Calculated properties

With r2SCAN, we obtain for Ag substituting for Sc in Sc2C (space group P-3m1) (25% Ag) a lattice parameter along the a axis of 3.442 Å, a cell length c of 5.047 Å, an average bond length at the dopant site (3 nearest neighbors) of 2.366 Å and a lattice volume change on a per-atom basis of -4.308 %. With HSE06, we obtain for the (10-10) surface of CaLa2Te3 (space group P-3m1) (3.9 Å film) a calculated E<sub>gap</sub> of 0.00 eV. Calculations on CuCaSb (11-20) (space group P6<sub>3</sub>/mmc) (8.8 Å thin film) with r2SCAN+SOC yield an electron affinity χ of 3.03 eV. With PBEsol, we obtain for Ga<sub>4</sub>Co<sub>5</sub>Mg (space group P4/mmm) a softest optical mode frequency at q = 0 (negative if unstable) of 79.90 cm-1. With TPSS, we obtain for Cr<sub>4</sub>TaSc (space group F-43m) a density of states within about 0.4 eV of the Fermi energy of 0.686 states/eV per atom. Calculations on Co2Al3 (space group R-3m) with PBEsol+DMFT yield a highest long-lived on-site d-electron moment in the paramagnetic (PM) phase of 0.312 μB, an instantaneous d-shell moment (maximum over sites) of 1.402 μB and a quasiparticle mass enhancement factor m*/m<sub>b</sub> of 1.583. With PBEsol, we obtain for Be-site Ag in zinc-blende beryllium selenide (1-in-27 replacement) an energy of substitution of 2.74 eV. With LDA, we obtain for MgSc7Rh2Ag6 (space group I4mm) an E<sub>f</sub> of -0.47 eV per atom. Calculations on a C<sub>O</sub> center (site 1 of 4) in Nb<sub>5</sub>Ba<sub>2</sub>O<sub>9</sub> (space group P4/mmm) (site fraction 1/18) with PBEsol yield a density of states within about 0.4 eV of the Fermi energy of 0.288 states/eV per atom. Calculations on Sc<sub>4</sub>La<sub>2</sub>Ge<sub>3</sub>O<sub>2</sub> (101) (space group I4/mmm) (8.4 Å thin film) with r2SCAN yield an electron affinity χ of 2.64 eV. With HSE06, we obtain for InAl3P4 (space group P-4m2) a calculated maximum gap around the Fermi energy of 2.073 eV and a calculated electronic gap between occupied and empty levels of 2.073 eV. With HSE06+D3(BJ), we obtain for TaSe<sub>2</sub> (tantalum diselenide) (space group P-6m2) a density of states within about 0.4 eV of the Fermi energy of 0.542 states/eV per atom.